Relaxed structures from a DFT study of Sn on Zn's site at the perfect basal screw dislocation in ZnO (P63mc)

They can include metastable forms and reference structures, such as a clean host or a free molecule. Learned potentials proposed many of the starting structures, and made any amorphous part.

The defect in the dipole's cell (O288SnZn287), relaxed in r2SCAN:
576
Lattice="16.8602 -15.5683 1.6174 16.7856 15.5684 -1.618 0 0 12.941" pbc="T T T"
O 23.579 7.473 -0.684
Zn 10.503 8.061 -0.636
O 12.366 7.464 -0.462
Zn 21.722 8.114 -0.487
O 21.723 10.09 -0.471
Zn 12.383 10.667 -0.468
O 21.722 4.896 -0.392
Zn 12.371 5.486 -0.393
O 17.979 7.483 -0.389
Zn 16.11 8.096 -0.379
O 16.111 10.071 -0.381
Zn 17.978 10.701 -0.38
O 16.115 4.878 -0.304
Zn 17.979 5.511 -0.304
O 17.972 12.675 -0.299
Zn 16.104 13.29 -0.286
O 12.341 2.281 -0.186
Zn 21.704 2.933 -0.221
O 17.968 2.284 -0.139
Zn 16.101 2.907 -0.13
O 16.142 -0.307 0.128
Zn 18.004 0.321 0.122
O 21.775 -0.307 0.184
Zn 12.384 0.32 0.193
O 3.928 2.292 0.206
Zn 30.107 2.912 0.189
O 17.997 -2.902 0.306
Zn 16.123 -2.278 0.298
O 12.385 -2.902 0.38
Zn 21.648 -2.257 0.423
O 10.539 -0.295 0.411
Zn 23.58 0.428 0.405
O 26.32 2.259 0.368
Zn 7.714 2.869 0.456
O 23.595 -2.897 0.62
Zn 10.53 -2.259 0.58
O 7.713 4.851 0.585
Zn 26.375 5.496 0.613
O 10.523 -5.49 0.674
Zn 23.591 -4.965 0.695
Zn 24.515 8.107 0.936
O 27.369 -5.515 0.966
Zn 6.797 -4.844 0.962
O 6.791 -2.866 1.008
O 24.536 4.86 1.021
Zn 9.552 5.463 1.014
O 9.55 7.448 0.975
Zn 27.414 -2.256 1.123
Zn 24.546 2.901 1.149
O 20.781 7.492 1.129
O 13.31 10.058 1.15
Zn 20.782 10.707 1.147
O 29.234 -2.924 1.248
Zn 4.928 -2.264 1.224
O 27.376 -0.306 1.245
O 13.311 4.872 1.224
Zn 20.78 5.521 1.226
O 15.174 7.472 1.238
Zn 13.307 8.081 1.159
Zn 18.914 8.108 1.229
O 18.916 10.083 1.237
Zn 15.177 10.686 1.239
Zn 6.781 0.358 1.289
O 9.488 2.254 1.252
O 18.918 4.888 1.313
Zn 15.177 5.497 1.314
O 15.169 12.661 1.329
Zn 18.907 13.298 1.322
O 4.937 -0.29 1.434
Zn 29.235 0.324 1.445
O 20.764 2.283 1.397
Zn 13.293 2.903 1.434
O 32.959 -0.307 1.495
Zn 1.181 0.321 1.498
O 15.159 2.283 1.486
Zn 18.902 2.919 1.477
O 15.182 -13.286 1.75
O 18.954 -0.31 1.741
Zn 15.195 0.315 1.742
Zn 18.927 -12.656 1.753
O 13.334 -0.306 1.813
Zn 20.804 0.343 1.8
O 29.163 2.277 1.812
Zn 4.873 2.913 1.827
O 18.936 -10.683 1.918
Zn 15.196 -10.067 1.924
O 15.189 -2.901 1.915
Zn 18.914 -2.28 1.931
O 13.329 -10.692 2.017
Zn 20.801 -10.067 2.005
O 15.187 -8.093 2.001
Zn 18.926 -7.477 2.006
O 18.928 -5.499 2.001
Zn 15.188 -4.875 2.003
O 20.793 -2.912 2.031
Zn 13.321 -2.276 1.996
O 24.621 -0.296 1.988
Zn 9.549 0.338 2.018
O 6.708 2.26 2.048
Zn 27.316 2.908 1.997
O 20.797 -8.09 2.104
Zn 13.321 -7.469 2.087
O 13.324 -5.496 2.099
Zn 20.79 -4.894 2.1
O 9.573 -2.881 2.2
O 27.323 4.863 2.229
Zn 6.756 5.463 2.211
O 9.581 -8.1 2.27
Zn 24.558 -7.505 2.308
O 24.564 -5.509 2.286
Zn 9.585 -4.857 2.29
Zn 24.581 -2.237 2.312
O 7.732 -5.484 2.58
Zn 26.421 -4.892 2.585
Zn 7.744 -2.239 2.633
O 10.511 4.854 2.627
Zn 23.584 5.496 2.637
O 23.578 7.47 2.552
Zn 10.496 8.073 2.593
O 26.401 -2.907 2.67
Zn 21.722 8.111 2.747
O 3.989 -2.884 2.839
O 23.535 2.239 2.777
O 21.72 4.89 2.843
Zn 12.368 5.488 2.841
O 12.36 7.464 2.774
O 17.979 7.482 2.845
O 21.723 10.088 2.764
Zn 12.366 10.673 2.766
Zn 30.168 -2.288 2.882
O 7.792 -0.266 2.865
Zn 26.38 0.344 2.869
Zn 10.488 2.891 2.873
O 16.114 4.878 2.931
Zn 17.979 5.509 2.93
Zn 16.11 8.096 2.856
O 16.112 10.071 2.855
Zn 17.979 10.7 2.856
O 17.97 12.675 2.938
O 12.343 2.277 3.049
Zn 21.704 2.923 3.014
Zn 16.101 13.288 2.951
O 2.124 -0.298 3.114
O 30.162 -0.319 3.057
Zn 3.988 0.336 3.06
Zn 32.025 0.314 3.119
O 17.967 2.283 3.094
Zn 16.1 2.907 3.104
O 17.99 -13.282 3.37
Zn 16.125 -12.661 3.368
O 16.139 -0.307 3.362
O 21.765 -0.308 3.414
Zn 12.385 0.317 3.427
Zn 18.002 0.32 3.355
O 3.928 2.288 3.443
Zn 30.11 2.908 3.431
O 16.13 -10.691 3.542
Zn 17.996 -10.067 3.537
O 17.988 -2.905 3.543
Zn 16.118 -2.278 3.534
O 21.747 -10.682 3.619
Zn 12.395 -10.065 3.636
O 17.991 -8.093 3.623
Zn 16.122 -7.473 3.619
O 16.124 -5.498 3.622
Zn 17.989 -4.88 3.62
O 12.384 -2.904 3.615
Zn 21.731 -2.276 3.646
O 10.539 -0.298 3.645
Zn 23.602 0.359 3.572
O 26.311 2.243 3.604
O 12.381 -8.093 3.704
Zn 21.746 -7.49 3.72
O 21.751 -5.506 3.705
Zn 12.384 -4.876 3.715
Zn 7.715 2.861 3.693
Zn 10.529 -2.262 3.815
O 7.716 4.84 3.822
Zn 26.37 5.486 3.849
O 23.606 -8.12 3.917
Zn 10.519 -7.469 3.891
O 10.522 -5.493 3.911
Zn 23.607 -4.888 3.905
O 23.594 -2.903 3.856
O 27.36 -5.513 4.191
Zn 6.797 -4.846 4.198
O 6.792 -2.867 4.244
Zn 9.552 5.464 4.245
O 9.547 7.447 4.207
Zn 24.515 8.105 4.172
Zn 27.363 -2.278 4.311
O 24.533 4.846 4.254
Zn 24.534 2.876 4.372
O 20.781 7.49 4.363
Zn 13.305 8.083 4.39
O 13.307 10.059 4.379
Zn 20.784 10.707 4.382
O 29.213 -2.92 4.487
Zn 4.929 -2.265 4.46
O 27.366 -0.316 4.466
Zn 6.781 0.357 4.526
O 9.489 2.248 4.489
O 13.311 4.871 4.458
O 18.916 4.887 4.547
Zn 15.176 5.497 4.548
Zn 20.779 5.518 4.459
O 15.172 7.472 4.472
Zn 18.915 8.107 4.463
O 18.918 10.082 4.471
Zn 15.173 10.687 4.472
O 20.76 2.282 4.632
O 15.159 12.662 4.564
Zn 18.91 13.299 4.555
O 4.937 -0.291 4.671
O 32.961 -0.308 4.735
Zn 1.182 0.321 4.735
Zn 29.214 0.313 4.675
O 15.158 2.283 4.721
Zn 13.293 2.903 4.669
Zn 18.899 2.917 4.711
O 15.186 -13.288 4.987
Zn 18.927 -12.658 4.989
O 13.333 -0.307 5.049
O 18.949 -0.308 4.974
Zn 15.193 0.315 4.977
Zn 20.806 0.336 5.021
O 29.157 2.27 5.046
Zn 4.874 2.912 5.062
O 18.936 -10.685 5.154
Zn 15.195 -10.068 5.16
Zn 20.801 -10.069 5.237
O 15.186 -8.095 5.236
Zn 18.929 -7.477 5.239
O 18.934 -5.5 5.234
Zn 15.185 -4.877 5.238
O 15.184 -2.903 5.15
Zn 13.318 -2.277 5.232
Zn 18.924 -2.279 5.155
O 24.619 -0.293 5.217
Zn 27.306 2.896 5.226
O 13.329 -10.695 5.254
O 20.797 -8.093 5.335
Zn 13.32 -7.473 5.323
O 13.321 -5.499 5.335
Zn 20.799 -4.888 5.319
O 20.792 -2.909 5.251
Zn 9.55 0.335 5.253
O 6.709 2.259 5.287
O 9.574 -2.882 5.437
Zn 6.757 5.462 5.441
O 9.58 -8.107 5.506
Zn 24.555 -7.499 5.53
O 24.562 -5.514 5.508
Zn 9.585 -4.857 5.526
Zn 24.561 -2.261 5.46
O 27.32 4.855 5.465
O 7.732 -5.486 5.815
Zn 26.414 -4.887 5.807
O 23.579 7.466 5.786
Zn 10.498 8.076 5.817
O 26.386 -2.905 5.914
Zn 7.744 -2.24 5.869
O 10.512 4.852 5.861
Zn 23.584 5.49 5.867
O 23.53 2.251 6.016
O 12.359 7.465 6.007
Zn 21.723 8.11 5.981
O 21.724 10.086 5.999
Zn 12.368 10.671 5.996
O 3.99 -2.885 6.075
Zn 30.154 -2.289 6.108
O 7.793 -0.268 6.102
Zn 26.377 0.329 6.086
Zn 10.489 2.889 6.107
O 21.718 4.892 6.078
Zn 12.368 5.488 6.075
O 17.98 7.482 6.08
Zn 16.111 8.095 6.089
O 16.115 10.07 6.085
Zn 17.98 10.7 6.088
Zn 21.697 2.925 6.247
O 16.114 4.878 6.165
Zn 17.978 5.509 6.164
O 17.973 12.675 6.17
Zn 16.107 13.29 6.176
O 30.153 -0.319 6.29
Zn 3.989 0.339 6.297
O 12.344 2.277 6.285
O 17.965 2.284 6.329
Zn 16.097 2.907 6.339
O 2.126 -0.297 6.35
Zn 32.016 0.313 6.352
O 17.991 -13.282 6.607
Zn 16.126 -12.662 6.605
O 16.135 -0.307 6.597
O 21.757 -0.306 6.649
Zn 17.998 0.32 6.586
Zn 12.386 0.317 6.664
O 3.929 2.292 6.681
Zn 30.105 2.906 6.663
O 16.13 -10.691 6.778
Zn 17.996 -10.068 6.771
Zn 17.988 -4.881 6.847
O 17.986 -2.905 6.768
Zn 16.117 -2.279 6.765
Zn 23.593 0.363 6.766
O 26.31 2.233 6.842
O 21.747 -10.683 6.853
Zn 12.39 -10.069 6.872
O 12.38 -8.097 6.94
O 17.99 -8.093 6.856
Zn 16.121 -7.474 6.853
Zn 21.746 -7.49 6.947
O 16.123 -5.499 6.856
O 21.749 -5.507 6.935
O 12.384 -2.903 6.853
Zn 21.729 -2.277 6.856
O 10.54 -0.295 6.882
Zn 7.715 2.868 6.93
Zn 12.384 -4.876 6.951
O 23.605 -8.122 7.145
Zn 10.518 -7.47 7.124
O 10.522 -5.494 7.146
Zn 23.607 -4.886 7.111
O 23.592 -2.901 7.073
Zn 10.529 -2.26 7.051
O 7.713 4.85 7.061
Zn 26.371 5.488 7.082
O 27.36 -5.508 7.42
Zn 6.798 -4.847 7.434
O 9.55 7.446 7.435
Zn 24.514 8.103 7.406
O 6.792 -2.868 7.48
Zn 27.361 -2.281 7.523
O 24.534 4.852 7.489
Zn 9.554 5.461 7.478
Zn 24.538 2.883 7.598
O 20.78 7.494 7.598
Zn 13.31 8.079 7.62
O 13.314 10.057 7.607
Zn 20.783 10.706 7.617
O 29.208 -2.92 7.726
Zn 4.93 -2.264 7.695
O 27.357 -0.32 7.704
O 9.489 2.255 7.726
O 13.311 4.872 7.692
Zn 20.776 5.524 7.692
O 15.176 7.471 7.707
Zn 18.913 8.109 7.698
O 18.916 10.084 7.706
Zn 15.181 10.685 7.704
Zn 6.782 0.361 7.761
O 18.915 4.889 7.782
Zn 15.178 5.496 7.783
O 15.175 12.66 7.795
Zn 18.91 13.299 7.79
O 4.939 -0.289 7.906
Zn 29.207 0.313 7.905
O 20.757 2.287 7.87
Zn 13.294 2.903 7.904
Zn 18.893 2.92 7.946
O 32.957 -0.307 7.968
Zn 1.179 0.321 7.969
O 15.16 2.283 7.958
O 15.182 -13.288 8.222
Zn 18.928 -12.657 8.225
O 18.94 -0.31 8.209
Zn 15.197 0.315 8.215
Zn 20.789 0.342 8.243
O 13.335 -0.305 8.286
O 29.154 2.269 8.282
Zn 4.877 2.921 8.299
O 18.936 -10.683 8.389
Zn 15.193 -10.069 8.395
O 15.189 -2.902 8.387
Zn 18.912 -2.281 8.38
O 13.328 -10.697 8.489
Zn 20.802 -10.069 8.469
O 15.186 -8.095 8.471
Zn 18.925 -7.478 8.471
O 18.926 -5.5 8.467
Zn 15.187 -4.876 8.472
Zn 20.789 -4.895 8.539
O 20.786 -2.914 8.469
Zn 13.321 -2.275 8.467
O 24.608 -0.278 8.457
Zn 9.55 0.34 8.489
O 6.709 2.264 8.523
Zn 27.305 2.902 8.454
O 20.795 -8.091 8.565
Zn 13.32 -7.472 8.556
O 13.323 -5.498 8.57
Zn 24.587 -2.242 8.604
O 9.58 -8.106 8.741
Zn 24.561 -7.509 8.747
O 24.566 -5.513 8.727
O 9.574 -2.881 8.672
O 27.32 4.857 8.7
Zn 6.759 5.484 8.679
Zn 9.585 -4.857 8.76
Zn 26.419 -4.886 9.031
O 23.579 7.467 9.022
Zn 10.506 8.06 9.041
O 7.732 -5.487 9.05
Zn 7.744 -2.238 9.104
O 10.511 4.864 9.101
Zn 23.585 5.491 9.104
O 26.372 -2.894 9.163
O 12.366 7.464 9.241
Zn 21.723 8.11 9.217
O 21.723 10.087 9.234
Zn 12.387 10.661 9.227
O 3.99 -2.885 9.309
Zn 30.182 -2.287 9.325
O 7.793 -0.265 9.336
Zn 26.377 0.35 9.31
O 23.525 2.284 9.255
Zn 10.488 2.898 9.345
O 21.715 4.905 9.313
Zn 12.373 5.486 9.311
O 17.98 7.484 9.316
Zn 16.111 8.095 9.325
O 16.112 10.071 9.323
Zn 17.979 10.701 9.325
O 16.115 4.878 9.401
Zn 17.979 5.511 9.401
O 17.974 12.676 9.406
Zn 16.107 13.29 9.416
O 30.147 -0.319 9.524
Zn 3.989 0.342 9.53
O 12.342 2.281 9.52
Zn 21.683 2.945 9.482
O 2.126 -0.296 9.584
Zn 32.015 0.314 9.586
O 17.968 2.284 9.568
Zn 16.1 2.907 9.576
O 17.989 -13.281 9.842
Zn 16.124 -12.662 9.838
O 16.141 -0.307 9.835
Zn 18.004 0.32 9.829
O 21.739 -0.312 9.884
Zn 12.386 0.319 9.899
Zn 23.537 0.413 9.937
O 3.929 2.295 9.913
Zn 30.106 2.91 9.894
O 16.13 -10.691 10.012
Zn 17.996 -10.066 10.006
O 17.996 -2.902 10.008
Zn 16.122 -2.278 10.002
O 21.752 -10.67 10.09
Zn 12.391 -10.067 10.106
O 17.991 -8.091 10.092
Zn 16.121 -7.472 10.087
O 16.125 -5.497 10.092
Zn 17.99 -4.879 10.084
O 12.385 -2.902 10.087
Zn 21.656 -2.268 10.077
O 10.54 -0.294 10.117
O 26.308 2.236 10.079
O 12.381 -8.095 10.175
Zn 21.731 -7.5 10.182
O 21.728 -5.507 10.17
Zn 12.385 -4.874 10.185
Zn 7.715 2.878 10.164
Zn 23.589 -4.984 10.323
O 23.586 -2.921 10.286
Zn 10.53 -2.258 10.286
O 7.715 4.862 10.293
Zn 26.368 5.496 10.314
O 23.609 -8.089 10.384
Zn 10.519 -7.467 10.358
O 10.523 -5.492 10.38
O 27.372 -5.515 10.639
Zn 24.514 8.108 10.64
Zn 6.797 -4.845 10.667
O 6.791 -2.867 10.714
Zn 27.454 -2.258 10.694
O 24.535 4.852 10.728
Zn 9.553 5.482 10.715
O 9.548 7.476 10.674
Zn 24.54 2.886 10.849
O 20.78 7.496 10.835
O 13.31 10.057 10.85
Zn 4.929 -2.263 10.929
O 27.341 -0.315 10.949
O 13.313 4.872 10.929
Zn 20.778 5.527 10.934
O 15.176 7.471 10.943
Zn 13.309 8.079 10.861
Zn 18.913 8.11 10.935
O 18.915 10.085 10.942
Zn 15.179 10.686 10.942
Zn 20.782 10.707 10.852
O 29.245 -2.928 10.952
Zn 6.781 0.363 10.993
O 9.487 2.257 10.959
O 18.917 4.889 11.019
Zn 15.179 5.496 11.019
O 15.173 12.661 11.033
Zn 18.909 13.298 11.026
O 4.938 -0.288 11.139
Zn 29.213 0.321 11.141
O 20.764 2.288 11.108
Zn 13.294 2.903 11.14
O 32.958 -0.307 11.2
Zn 1.18 0.321 11.203
O 15.16 2.283 11.193
Zn 18.899 2.92 11.185
O 18.955 -0.309 11.449
Zn 15.196 0.316 11.45
O 15.181 -13.288 11.456
Zn 18.927 -12.656 11.459
O 13.335 -0.304 11.521
Zn 20.806 0.349 11.506
O 29.154 2.273 11.515
Zn 4.875 2.921 11.533
O 18.935 -10.682 11.624
Zn 15.195 -10.067 11.629
O 15.191 -2.9 11.622
Zn 18.915 -2.279 11.626
O 13.329 -10.694 11.723
Zn 20.8 -10.068 11.708
O 15.187 -8.093 11.706
Zn 18.923 -7.474 11.709
O 18.929 -5.495 11.706
Zn 15.188 -4.875 11.708
O 20.805 -2.904 11.721
Zn 13.322 -2.275 11.702
O 24.592 -0.298 11.725
Zn 9.549 0.341 11.724
Zn 27.312 2.927 11.678
O 20.794 -8.089 11.807
Zn 13.321 -7.469 11.79
O 13.324 -5.496 11.804
Zn 20.789 -4.89 11.792
O 6.708 2.265 11.753
O 9.573 -2.88 11.907
Sn 24.578 -2.293 11.916
O 27.323 4.873 11.932
Zn 6.758 5.482 11.916
O 9.58 -8.1 11.975
Zn 24.555 -7.485 11.999
O 24.559 -5.449 11.981
Zn 9.585 -4.855 11.995
O 7.732 -5.483 12.285
Zn 26.463 -4.985 12.278
Zn 7.743 -2.237 12.338
O 10.51 4.865 12.33
Zn 23.586 5.499 12.339
O 26.436 -2.925 12.358
O 3.989 -2.885 12.544
O 23.542 2.246 12.5
Zn 30.177 -2.281 12.578
O 7.792 -0.264 12.57
Zn 26.452 0.398 12.586
Zn 10.487 2.899 12.577
O 2.125 -0.297 12.818
O 30.152 -0.314 12.755
Zn 3.988 0.34 12.764
Zn 32.021 0.316 12.82
O 17.989 -13.281 13.076
Zn 16.124 -12.661 13.072
O 16.13 -10.69 13.247
Zn 17.996 -10.065 13.242
O 21.751 -10.671 13.326
Zn 12.396 -10.059 13.34
O 17.991 -8.09 13.329
Zn 16.121 -7.471 13.324
O 16.125 -5.496 13.328
Zn 17.989 -4.879 13.324
O 12.382 -8.089 13.409
Zn 21.734 -7.495 13.425
O 21.737 -5.5 13.412
Zn 12.386 -4.875 13.42
O 23.61 -8.091 13.617
Zn 10.519 -7.466 13.594
